DFT results

Within DFT (r2SCAN), a sheet of Nb3Se2 (I4/mmm) (1 layer) (remark: doubtful: it includes the strain energy of another functional's geometry) is found to have an enthalpy of formation of -0.70 eV/atom.
Ba<sub>2</sub>HfOS<sub>3</sub> (Immm) was studied in DFT (PBEsol), where its orientationally averaged effective hole mass (harmonic average) equals 0.599 m_0, its modulus of rigidity (Hill average) equals 38.18 GPa, its VRH-averaged elastic modulus E equals 98.06 GPa, its Poisson's ratio (Voigt–Reuss–Hill average) equals 0.284 and its speed of sound (longitudinal, polycrystalline) equals 4.708 km/s.